Calculated properties

low-density a-InGaZnO4 model with ρ = 5.24 g·cm⁻³, O atom (bonded to 2 In and 1 Zn; 2.52 Å from the defect) at interstitial H (charge -1; as a hydroxyl; nearest metals Zn at 2.5 Å, In at 2.7 Å, Zn at 2.7 Å, Ga at 3.0 Å and Zn at 3.2 Å)
functional: HSE06 on r2SCAN geometries
remark: such values missed their lab check; a learned potential made the glass; metals trap two of the electrons, and in HSE06 such forms are almost never as stable as charge +1; includes a lasting rearrangement of the glass
¹⁷O quadrupole coupling constant (C_Q): 5.16 MHz